Computed values

PtPd2Ni5 (space group Pmm2), V_Ni^0 (site 4 of 5), 32-atom simulation cell by GGA-PBEsol → DOS within ~0.4 eV of E_F 1.486 states/eV per atom, spin polarisation near the Fermi level -51.71 %, cell spin magnetic moment 17.26 μB, maximum site-projected spin moment 0.801 μB
Mg2ScCu (space group C2/m), Cd substituting for Mg (12-fold site), 1 in 16 by HSE12s → DOS within ~0.4 eV of E_F 0.561 states/eV per atom
Ca2Rh4InSb3 (space group C222), Ge_Sb (5-fold site), substitution level 1/9 by GGA-PBEsol → DOS within ~0.4 eV of E_F 0.564 states/eV per atom
ZrTi2NbN4 (space group P4mm) by optB88-vdW → DOS within ~0.4 eV of E_F 0.438 states/eV per atom